With GGA-PBE, we obtain for MgZnO2 (Pmn2_1) an energy relative to the Pm order of -1.746 meV/atom.